Calculated properties

1. 4H-SiC (P63mc), P on Si's site next to Ti on Si's site, in its lowest form at each charge: DFT-HSE06 (remark: not checked against measurements) hydrostatic strain-induced shift in formation energy for charge state q = 0 at ΔV/V = -1.5% 98 meV, hydrostatic strain-induced shift in formation energy for charge state q = 0 at ΔV/V = +1.5% -96 meV, ΔE_form (-2% biaxial strain, (001) plane, q = 0) 335 meV, ΔE_form (+2% biaxial strain, (001) plane, q = 0) -359 meV, E_form(ε = -1%) − E_form(ε = 0), uniaxial σ ∥ [100], q = 0, lowest-energy orientation 43 meV, E_form(ε = +1%) − E_form(ε = 0), uniaxial σ ∥ [100], q = 0, lowest-energy orientation -106 meV
2. c-silicon, N interstitial paired with Sb on a lattice site, minimum-energy configuration at every charge state: DFT-HSE06 hydrostatic strain-induced shift in formation energy for charge state q = 0 at ΔV/V = -1.5% 174 meV, hydrostatic strain-induced shift in formation energy for charge state q = 0 at ΔV/V = +1.5% -171 meV, E_f(ε) − E_f(0) for charge state q = 0, biaxial strain ε = -2% in the (001) plane, most favorable orientation 175 meV, E_f(ε) − E_f(0) for charge state q = 0, biaxial strain ε = +2% in the (001) plane, most favorable orientation -351 meV, E_form(ε = -1%) − E_form(ε = 0), uniaxial σ ∥ [110], q = 0, lowest-energy orientation 15 meV, E_form(ε = +1%) − E_form(ε = 0), uniaxial σ ∥ [110], q = 0, lowest-energy orientation -123 meV